First-principles data

According to HSE06 on r2SCAN+rVV10 geometries, La-doped m-Hf$_{0.5}$Zr$_{0.5}$O$_2$ (space group P21/c), 6.25 cat.% La, with 1.56% compensating and 3.12% uncompensated vacancies on the O sites (zero pressure, one Hf$_{15}$Zr$_{15}$La$_2$O$_{61}$ SQS) (remark: not checked against measurements) has a highest filled level relative to the polar Pca21 phase's (aligned at the anions) of 0.06 eV and a lowest empty level relative to the polar Pca21 phase's (aligned at the anions) of 0.16 eV.